Calculations on CrFe3O6 (space group R3, no. 146) with CHGNet 0.3.0 (machine-learned potential) yield a lowest zone-center optical phonon frequency (negative if imaginary) of 147.3 cm⁻¹. Calculations on ordered In0.5Ga0.5Sb (space group P3m1, no. 156) with DFT (PBE) yield a lowest zone-center optical phonon frequency (negative if imaginary) of 32.80 cm⁻¹. With DFT-LDA, we obtain for Ni2PAs (space group P-6m2) (+1% biaxial strain in the (0001) plane) a lowest zone-center optical phonon frequency (negative if imaginary) of 104.5 cm⁻¹. Calculations on Li3Mg (space group Fm-3m, no. 225) with MACE-MPA-0 (machine-learned potential) yield a lowest zone-center optical phonon frequency (negative if imaginary) of 213.1 cm⁻¹.